potassium lanthanum tin oxide KLaSn2O6 (Amm2), +1% biaxial strain in the (010) plane by PBEsol → mean electron effective mass 0.16 electron masses
BNbO4 (I41/amd), +4.5% shear strain between [110] and [001] by PBEsol (remark: doubtful) → mean electron effective mass 6.71 electron masses
natisite-type Li2TiGeO5, at 15 GPa by mBJ → mean electron effective mass 1.57 electron masses
Sc2InAl3Mg3O12 (Cm), +1.5% biaxial strain in the (001) plane by PBEsol → mean electron effective mass 0.40 electron masses
Hf2ZrSiO8 (I-4m2), on the lattice of Hf2TiSiO8 by LAK → mean electron effective mass 0.68 electron masses
aluminum telluride Al2Te3 (R3), +1.5% shear strain between [1-100] and [0001] by LDA (remark: doubtful) → mean electron effective mass 0.29 electron masses
Cd4Mg3SeTe6 (R3m) by PBE → mean electron effective mass 0.12 electron masses
nickel oxide NiO (R-3m) by PBEsol (remark: doubtful: the k-points may have missed a band edge, or a crossing of bands) → mean electron effective mass 0.91 electron masses
strontium magnesium sulfide SrMgS2 (R-3m) by LAK → mean electron effective mass 0.47 electron masses
Ta3SbN4O4 (Cm) by PBE (remark: doubtful) → mean electron effective mass 0.97 electron masses
rhombohedral AlF3 by r2SCAN → mean electron effective mass 0.55 electron masses
indium gallium aluminum phosphide InGaAl4P6 (C222), +0.75% uniaxial strain along [010] by WC (remark: doubtful) → mean electron effective mass 0.35 electron masses
21R-SiC, +3.6% biaxial strain in the (0001) plane, other dimensions held by GFN1-xTB (tight binding) → mean electron effective mass 0.59 electron masses [experimental value: unstrained SiC (phase not stated): electron mass = 0.6 m_e]
hafnium tungsten oxide HfWO5 (I4mm) by PBE → mean electron effective mass 0.46 electron masses
ScGa2AlO6 (Cm) by PBEsol → mean electron effective mass 0.34 electron masses
ordered Mg0.4Cd0.2Hg0.4Te (I-4m2), +3% biaxial strain in the (110) plane by LDA → mean electron effective mass 0.05 electron masses